Relaxed structures from a DFT study of S on Ge's site at the 30° Shockley partial in Ge (Fd-3m)

They can include metastable forms and reference structures, such as a clean host or a free molecule. Learned potentials proposed many of the starting structures, and made any amorphous part.

The defect in the dipole's cell (Ge575S, charge -1, net moment 1 μB), relaxed in r2SCAN:
576
Lattice="21.4749 -19.7064 0.976 20.3655 19.7064 -0.8394 0 0 16.0607" pbc="T T T"
Ge 12.511 9.427 -0.332
Ge 28.773 10.242 -0.281
Ge 17.225 6.142 -0.158
Ge 26.494 6.959 -0.176
Ge 26.47 9.408 -0.192
Ge 14.851 10.238 -0.217
Ge 14.875 12.71 -0.203
Ge 17.28 3.684 -0.085
Ge 24.246 3.681 -0.06
Ge 24.189 6.135 -0.122
Ge 19.547 6.956 -0.127
Ge 19.526 9.414 -0.148
Ge 21.846 10.232 -0.143
Ge 21.854 12.69 -0.12
Ge 17.216 13.52 -0.136
Ge 24.169 13.512 -0.146
Ge 17.277 15.983 -0.067
Ge 24.207 15.969 -0.084
Ge 21.944 2.858 -0.037
Ge 19.617 16.809 -0.037
Ge 19.753 -0.418 0.096
Ge 26.668 -0.41 0.119
Ge 15.201 0.403 0.08
Ge 22.054 0.402 0.079
Ge 19.891 -2.873 0.2
Ge 12.937 -0.432 0.157
Ge 12.971 -2.904 0.288
Ge 26.882 -2.859 0.284
Ge 29.327 -6.942 0.436
Ge 10.747 -6.308 0.458
Ge 31.658 -6.079 0.543
Ge 10.742 -3.9 0.458
Ge 31.651 -3.584 0.469
Ge 8.411 -7.032 0.582
Ge 6.144 -2.896 0.697
Ge 34.021 -2.835 0.859
Ge 6.208 -0.41 0.868
Ge 3.954 0.429 0.958
Ge 41.263 -0.422 1.069
Ge 38.964 0.417 1.105
Ge 4.233 2.888 1.192
Ge 34.198 -0.374 1.27
Ge 6.602 3.689 1.278
Ge 6.647 6.156 1.368
Ge 34.536 3.764 1.48
Ge 34.569 6.201 1.529
Ge 8.996 6.942 1.584
Ge 11.345 10.272 1.648
Ge 32.225 3.007 1.729
Ge 29.934 7.033 1.7
Ge 29.931 9.464 1.714
Ge 9.603 -0.655 1.791
Ge 11.435 2.81 1.757
Ge 13.755 3.67 1.839
Ge 13.711 6.137 1.752
Ge 27.649 6.164 1.835
Ge 16.041 6.956 1.832
Ge 16.03 9.42 1.803
Ge 25.313 10.227 1.824
Ge 25.313 12.676 1.843
Ge 18.458 2.86 1.95
Ge 27.683 3.714 1.9
Ge 20.713 6.135 1.893
Ge 23.025 6.954 1.884
Ge 23.002 9.408 1.863
Ge 18.359 10.236 1.853
Ge 18.376 12.698 1.874
Ge 20.703 13.516 1.894
Ge 23.079 16.806 1.946
Ge 25.398 2.87 1.966
Ge 20.77 3.678 1.958
Ge 20.757 15.976 1.96
Ge 16.29 -0.421 2.141
Ge 23.212 -0.417 2.108
Ge 30.024 -0.385 2.069
Ge 11.751 0.382 2.136
Ge 18.59 0.406 2.103
Ge 25.492 0.414 2.09
Ge 18.753 -16.82 2.168
Ge 21.078 -15.99 2.154
Ge 21.131 -13.53 2.236
Ge 21.067 -3.693 2.221
Ge 16.423 -2.877 2.231
Ge 23.377 -2.872 2.23
Ge 16.513 -12.693 2.294
Ge 23.458 -12.71 2.259
Ge 16.519 -10.243 2.327
Ge 23.477 -10.247 2.296
Ge 18.83 -9.423 2.289
Ge 25.807 -9.431 2.348
Ge 18.81 -6.968 2.282
Ge 25.797 -6.967 2.332
Ge 14.171 -6.168 2.346
Ge 21.122 -6.149 2.274
Ge 14.13 -3.713 2.294
Ge 28.082 -3.675 2.335
Ge 32.19 0.644 2.348
Ge 28.124 -6.141 2.416
Ge 9.584 -3.012 2.432
Ge 30.401 -2.808 2.417
Ge 30.491 -10.277 2.516
Ge 11.89 -9.465 2.454
Ge 11.881 -7.026 2.479
Ge 32.839 -6.947 2.578
Ge 7.256 -6.22 2.609
Ge 7.278 -3.781 2.65
Ge 35.189 -6.164 2.771
Ge 35.237 -3.695 2.84
Ge 7.581 0.374 2.795
Ge 37.605 -2.897 2.926
Ge 2.833 -0.426 2.95
Ge 0.549 0.418 2.992
Ge 37.878 -0.435 3.12
Ge 35.618 0.409 3.174
Ge 7.802 2.823 3.267
Ge 35.69 2.888 3.42
Ge 10.175 6.081 3.628
Ge 33.42 7.01 3.56
Ge 10.172 3.583 3.689
Ge 31.09 3.886 3.712
Ge 31.081 6.293 3.704
Ge 12.51 6.938 3.732
Ge 12.514 9.423 3.684
Ge 28.777 10.254 3.747
Ge 26.493 6.978 3.845
Ge 26.47 9.426 3.829
Ge 14.854 10.234 3.797
Ge 14.879 12.704 3.811
Ge 14.95 2.855 3.893
Ge 28.858 2.895 3.894
Ge 17.272 3.677 3.935
Ge 17.218 6.138 3.86
Ge 24.19 6.143 3.897
Ge 19.541 6.954 3.89
Ge 19.525 9.414 3.866
Ge 21.846 10.234 3.873
Ge 21.86 12.693 3.892
Ge 17.218 13.514 3.884
Ge 24.179 13.514 3.868
Ge 24.228 15.973 3.926
Ge 21.939 2.863 3.985
Ge 24.239 3.688 3.964
Ge 17.277 15.974 3.953
Ge 19.614 16.805 3.982
Ge 19.777 -0.415 4.115
Ge 26.632 -0.409 4.125
Ge 15.078 0.402 4.131
Ge 22.066 0.408 4.106
Ge 28.899 0.424 4.068
Ge 22.219 -16.817 4.151
Ge 17.628 -15.981 4.203
Ge 24.559 -15.987 4.183
Ge 17.594 -3.697 4.24
Ge 19.895 -2.871 4.217
Ge 12.769 -0.456 4.236
Ge 17.665 -13.524 4.279
Ge 24.618 -13.525 4.269
Ge 19.981 -12.703 4.255
Ge 26.958 -12.713 4.341
Ge 19.991 -10.244 4.293
Ge 15.362 -9.425 4.346
Ge 22.311 -9.426 4.3
Ge 15.343 -6.975 4.342
Ge 22.292 -6.967 4.291
Ge 17.648 -6.151 4.291
Ge 24.614 -6.152 4.323
Ge 24.56 -3.693 4.262
Ge 12.973 -2.904 4.311
Ge 26.875 -2.859 4.307
Ge 13.063 -10.266 4.43
Ge 26.985 -10.243 4.37
Ge 29.333 -6.944 4.449
Ge 29.324 -9.428 4.495
Ge 10.699 -6.174 4.484
Ge 31.672 -6.089 4.547
Ge 10.685 -3.711 4.491
Ge 31.68 -3.595 4.484
Ge 8.401 -7.011 4.608
Ge 6.189 -2.929 4.705
Ge 34.08 -2.862 4.849
Ge 6.403 -0.461 4.814
Ge 4.102 0.408 4.919
Ge 32.306 0.636 4.924
Ge 41.254 -0.428 5.124
Ge 34.46 -0.422 5.162
Ge 38.98 0.417 5.169
Ge 4.255 2.877 5.195
Ge 6.616 3.68 5.272
Ge 6.656 6.151 5.373
Ge 34.584 3.776 5.458
Ge 34.587 6.213 5.538
Ge 32.29 2.989 5.608
Ge 9.001 6.941 5.594
Ge 29.944 7.027 5.746
Ge 29.936 9.46 5.743
Ge 11.346 10.274 5.662
Ge 11.403 2.792 5.788
Ge 13.699 6.126 5.775
Ge 27.654 6.161 5.845
Ge 16.033 6.948 5.85
Ge 16.027 9.414 5.819
Ge 25.308 10.229 5.847
Ge 13.736 3.653 5.861
Ge 27.702 3.708 5.898
Ge 20.712 6.139 5.909
Ge 23.024 6.956 5.902
Ge 22.998 9.41 5.881
Ge 18.359 10.229 5.869
Ge 18.382 12.69 5.888
Ge 25.305 12.677 5.87
Ge 20.709 13.514 5.908
Ge 30.273 -0.354 5.984
Ge 18.46 2.863 5.966
Ge 25.41 2.87 5.977
Ge 20.769 3.682 5.978
Ge 20.767 15.973 5.97
Ge 23.092 16.808 5.954
Ge 16.322 -0.421 6.115
Ge 23.222 -0.415 6.139
Ge 18.61 0.409 6.1
Ge 25.512 0.414 6.127
Ge 18.76 -16.816 6.188
Ge 21.082 -15.982 6.176
Ge 21.068 -3.689 6.239
Ge 16.427 -2.878 6.239
Ge 21.134 -13.523 6.255
Ge 16.528 -12.684 6.304
Ge 23.46 -12.699 6.277
Ge 16.525 -10.235 6.342
Ge 23.482 -10.237 6.312
Ge 18.836 -9.418 6.307
Ge 18.811 -6.964 6.302
Ge 25.808 -6.955 6.347
Ge 21.124 -6.146 6.293
Ge 14.135 -3.715 6.316
Ge 28.106 -3.654 6.349
Ge 23.378 -2.87 6.25
Ge 11.575 0.355 6.261
Ge 11.893 -9.465 6.443
Ge 25.813 -9.421 6.365
Ge 11.885 -7.029 6.444
Ge 14.177 -6.169 6.355
Ge 28.141 -6.127 6.427
Ge 30.443 -2.795 6.418
Ge 30.493 -10.278 6.531
Ge 32.838 -6.946 6.597
Ge 7.246 -6.223 6.643
Ge 9.55 -3.001 6.583
Ge 7.254 -3.787 6.707
Ge 35.192 -6.175 6.787
Ge 35.245 -3.711 6.86
Ge 37.604 -2.896 6.944
Ge 2.914 -0.424 6.914
Ge 7.391 0.413 6.921
Ge 0.634 0.419 6.968
Ge 37.822 -0.427 7.155
Ge 35.55 0.45 7.196
Ge 9.528 -0.648 7.257
Ge 7.763 2.847 7.302
Ge 35.674 2.915 7.439
Ge 10.165 6.088 7.649
Ge 33.431 7.01 7.574
Ge 10.152 3.592 7.711
Ge 31.153 3.723 7.689
Ge 31.131 6.177 7.7
Ge 12.51 9.431 7.703
Ge 12.503 6.944 7.75
Ge 26.47 9.411 7.842
Ge 14.854 10.233 7.814
Ge 28.775 10.238 7.768
Ge 14.882 12.701 7.828
Ge 14.963 2.853 7.906
Ge 28.87 2.899 7.901
Ge 17.222 6.144 7.876
Ge 24.189 6.137 7.912
Ge 19.544 6.959 7.908
Ge 26.495 6.962 7.861
Ge 19.524 9.417 7.885
Ge 21.843 10.235 7.892
Ge 21.851 12.694 7.914
Ge 17.223 13.511 7.895
Ge 24.167 13.516 7.89
Ge 29.079 0.453 8.015
Ge 21.945 2.859 7.998
Ge 17.276 3.686 7.95
Ge 24.248 3.683 7.978
Ge 17.291 15.971 7.962
Ge 24.205 15.972 7.951
Ge 19.63 16.807 7.992
Ge 19.759 -0.415 8.14
Ge 26.771 -0.4 8.104
Ge 15.194 0.403 8.115
Ge 22.064 0.405 8.134
Ge 22.238 -16.815 8.161
Ge 17.626 -15.98 8.221
Ge 24.575 -15.986 8.189
Ge 19.893 -2.87 8.235
Ge 12.931 -0.432 8.191
Ge 17.665 -13.521 8.297
Ge 24.626 -13.524 8.278
Ge 19.982 -12.7 8.273
Ge 19.996 -10.241 8.309
Ge 22.316 -9.42 8.317
Ge 22.303 -6.961 8.306
Ge 17.641 -6.148 8.308
Ge 24.626 -6.142 8.338
Ge 17.59 -3.692 8.257
Ge 24.577 -3.681 8.276
Ge 12.969 -2.904 8.321
Ge 26.901 -2.854 8.323
Ge 26.966 -12.718 8.351
Ge 13.05 -10.25 8.446
Ge 26.989 -10.244 8.384
Ge 15.36 -9.429 8.363
Ge 15.335 -6.978 8.36
Ge 29.326 -9.425 8.509
Ge 29.333 -6.939 8.468
Ge 10.746 -6.307 8.492
Ge 10.74 -3.899 8.491
Ge 31.674 -3.585 8.509
Ge 8.411 -7.033 8.623
Ge 31.67 -6.082 8.566
Ge 6.141 -2.892 8.733
Ge 34.074 -2.878 8.86
Ge 6.202 -0.407 8.905
Ge 3.945 0.431 8.995
Ge 41.334 -0.428 9.102
Ge 39.063 0.417 9.13
Ge 34.43 -0.438 9.165
Ge 4.232 2.889 9.225
Ge 6.601 3.69 9.309
Ge 6.647 6.159 9.4
Ge 34.579 3.766 9.498
Ge 34.591 6.205 9.557
Ge 8.995 6.947 9.616
Ge 32.274 3.018 9.723
Ge 29.972 6.97 9.739
Ge 29.949 9.419 9.746
Ge 11.342 10.286 9.683
Ge 9.597 -0.654 9.825
Ge 11.433 2.81 9.788
Ge 13.709 6.138 9.785
Ge 16.027 9.423 9.84
Ge 13.752 3.672 9.87
Ge 27.719 3.699 9.923
Ge 20.713 6.135 9.924
Ge 27.668 6.149 9.854
Ge 16.038 6.959 9.866
Ge 23.026 6.954 9.917
Ge 23.001 9.408 9.895
Ge 18.356 10.237 9.888
Ge 25.313 10.225 9.858
Ge 18.373 12.699 9.912
Ge 25.312 12.676 9.877
Ge 20.7 13.518 9.93
Ge 32.376 0.594 9.975
Ge 18.46 2.861 9.981
Ge 25.428 2.863 9.984
Ge 20.772 3.679 9.991
Ge 20.754 15.977 9.998
Ge 23.076 16.808 9.982
Ge 23.296 -0.41 10.132
Ge 30.138 -0.368 10.113
Ge 18.587 0.406 10.137
Ge 25.613 0.412 10.125
Ge 18.769 -16.817 10.2
Ge 21.089 -15.984 10.186
Ge 16.287 -0.422 10.173
Ge 11.745 0.383 10.169
Ge 21.138 -13.524 10.27
Ge 16.529 -12.686 10.324
Ge 23.464 -12.703 10.29
Ge 23.483 -10.241 10.327
Ge 18.838 -9.417 10.32
Ge 18.817 -6.963 10.312
Ge 21.131 -6.142 10.306
Ge 14.129 -3.716 10.326
Ge 21.08 -3.685 10.251
Ge 16.422 -2.879 10.262
Ge 23.395 -2.866 10.265
Ge 16.527 -10.237 10.358
Ge 25.813 -9.423 10.38
Ge 25.807 -6.957 10.364
Ge 14.172 -6.171 10.379
Ge 28.137 -6.129 10.449
Ge 28.104 -3.661 10.375
Ge 11.894 -9.471 10.488
Ge 11.881 -7.03 10.511
Ge 9.581 -3.012 10.464
Ge 30.432 -2.803 10.456
Ge 30.491 -10.271 10.551
Ge 32.833 -6.928 10.624
Ge 7.254 -6.219 10.645
Ge 7.277 -3.78 10.685
Ge 35.194 -6.172 10.801
Ge 7.576 0.377 10.829
Ge 35.247 -3.71 10.876
Ge 37.619 -2.905 10.951
Ge 2.832 -0.425 10.999
Ge 0.548 0.418 11.049
Ge 37.969 -0.451 11.123
Ge 35.736 0.41 11.12
Ge 7.8 2.825 11.3
Ge 35.686 2.879 11.464
Ge 33.426 6.988 11.592
Ge 10.171 3.586 11.72
Ge 10.174 6.083 11.66
Ge 31.117 6.19 11.749
Ge 12.51 9.429 11.717
Ge 31.149 3.754 11.799
Ge 12.508 6.943 11.763
Ge 14.849 10.242 11.834
Ge 28.788 10.23 11.77
Ge 14.949 2.854 11.922
Ge 28.877 2.875 11.922
Ge 17.217 6.138 11.891
Ge 24.2 6.135 11.921
Ge 19.54 6.954 11.921
Ge 26.507 6.96 11.871
Ge 19.524 9.414 11.898
Ge 26.477 9.411 11.854
Ge 21.845 10.234 11.904
Ge 14.869 12.714 11.856
Ge 21.859 12.693 11.925
Ge 17.21 13.518 11.922
Ge 24.178 13.514 11.9
Ge 21.956 2.86 12.008
Ge 17.272 3.678 11.965
Ge 24.26 3.679 11.987
Ge 17.265 15.98 11.997
Ge 24.226 15.973 11.959
Ge 19.604 16.807 12.019
Ge 19.798 -0.416 12.131
Ge 22.097 0.405 12.116
Ge 22.219 -16.816 12.187
Ge 17.625 -15.984 12.234
Ge 24.558 -15.985 12.217
Ge 19.9 -2.872 12.245
Ge 26.792 -0.382 12.175
Ge 15.074 0.4 12.16
Ge 29.11 0.439 12.221
Ge 17.665 -13.527 12.314
Ge 24.618 -13.522 12.302
Ge 19.981 -12.702 12.288
Ge 19.994 -10.243 12.324
Ge 22.314 -9.421 12.332
Ge 22.302 -6.961 12.322
Ge 17.649 -6.154 12.321
Ge 17.597 -3.699 12.269
Ge 24.587 -3.679 12.293
Ge 12.972 -2.906 12.341
Ge 12.767 -0.457 12.266
S 32.56 0.451 12.262
Ge 26.958 -12.709 12.373
Ge 26.986 -10.238 12.403
Ge 15.362 -9.434 12.378
Ge 15.344 -6.981 12.373
Ge 24.626 -6.14 12.356
Ge 26.908 -2.839 12.352
Ge 13.064 -10.283 12.461
Ge 29.324 -9.418 12.528
Ge 29.333 -6.93 12.49
Ge 10.7 -6.178 12.515
Ge 10.684 -3.715 12.521
Ge 8.407 -7.028 12.632
Ge 31.662 -6.051 12.593
Ge 31.648 -3.544 12.571
Ge 6.186 -2.926 12.737
Ge 34.064 -2.872 12.869
Ge 6.401 -0.458 12.851
Ge 34.51 -0.437 13.035
Ge 4.099 0.409 12.961
Ge 41.22 -0.426 13.18
Ge 38.929 0.415 13.234
Ge 4.254 2.879 13.229
Ge 6.614 3.681 13.305
Ge 6.655 6.153 13.404
Ge 34.479 3.692 13.494
Ge 34.556 6.15 13.571
Ge 9 6.944 13.625
Ge 11.342 10.281 13.694
Ge 32.216 2.719 13.751
Ge 11.404 2.792 13.817
Ge 13.699 6.126 13.803
Ge 29.957 6.988 13.771
Ge 29.943 9.431 13.765
Ge 13.737 3.653 13.89
Ge 27.721 3.688 13.941
Ge 20.716 6.135 13.935
Ge 27.661 6.141 13.876
Ge 16.033 6.95 13.88
Ge 23.029 6.951 13.925
Ge 16.025 9.416 13.851
Ge 23.002 9.405 13.907
Ge 18.357 10.231 13.901
Ge 25.312 10.222 13.87
Ge 18.378 12.693 13.922
Ge 25.308 12.671 13.895
Ge 20.705 13.516 13.94
Ge 18.465 2.861 13.991
Ge 25.423 2.864 14.006
Ge 20.776 3.678 14
Ge 20.761 15.975 14.004
Ge 23.087 16.808 13.986
Ge 16.326 -0.423 14.137
Ge 23.242 -0.417 14.149
Ge 18.616 0.406 14.115
Ge 25.538 0.407 14.136
Ge 18.746 -16.817 14.224
Ge 21.073 -15.985 14.209
Ge 21.13 -13.526 14.288
Ge 16.5 -12.715 14.337
Ge 23.456 -12.7 14.309
Ge 23.482 -10.237 14.343
Ge 18.826 -9.43 14.337
Ge 18.808 -6.972 14.331
Ge 21.122 -6.15 14.322
Ge 14.136 -3.719 14.345
Ge 21.071 -3.692 14.266
Ge 16.427 -2.88 14.267
Ge 23.383 -2.873 14.276
Ge 30.551 -0.088 14.27
Ge 11.578 0.356 14.29
Ge 16.513 -10.258 14.374
Ge 25.813 -9.415 14.397
Ge 25.817 -6.946 14.379
Ge 14.177 -6.174 14.385
Ge 28.154 -3.613 14.385
Ge 11.893 -9.475 14.472
Ge 11.885 -7.037 14.472
Ge 28.146 -6.097 14.466
Ge 30.455 -2.621 14.502
Ge 30.491 -10.274 14.562
Ge 32.825 -6.938 14.632
Ge 9.551 -3.002 14.612
Ge 7.248 -6.227 14.663
Ge 7.256 -3.79 14.732
Ge 35.172 -6.151 14.828
Ge 35.216 -3.678 14.912
Ge 37.573 -2.883 14.983
Ge 2.897 -0.424 14.952
Ge 0.609 0.417 15.014
Ge 7.398 0.413 14.95
Ge 37.655 -0.405 15.193
Ge 9.533 -0.649 15.286
Ge 35.32 0.484 15.268
Ge 7.765 2.848 15.332
Ge 35.635 2.932 15.476
Ge 33.407 6.991 15.602
Ge 10.154 3.593 15.741
Ge 10.165 6.088 15.678
Ge 31.105 3.716 15.757
Ge 31.103 6.171 15.763
Ge 12.504 6.942 15.778
Ge 14.965 2.852 15.934
Ge 28.831 2.865 15.979
Ge 28.94 0.401 16.061
Ge 22.231 -16.817 16.193
Ge 24.569 -15.988 16.22
Ge 17.602 -15.987 16.254
Ge 17.652 -13.529 16.329
Ge 24.623 -13.527 16.308
Ge 19.97 -12.706 16.303
Ge 19.989 -10.248 16.339
Ge 22.309 -9.427 16.346
Ge 22.295 -6.969 16.336
Ge 17.637 -6.153 16.337
Ge 17.588 -3.696 16.285
Ge 24.568 -3.693 16.306
Ge 26.963 -12.72 16.382
Ge 26.986 -10.247 16.413
Ge 15.352 -9.437 16.392
Ge 15.332 -6.985 16.39
Ge 24.616 -6.151 16.367
Ge 13.043 -10.264 16.475
Ge 29.322 -9.427 16.541
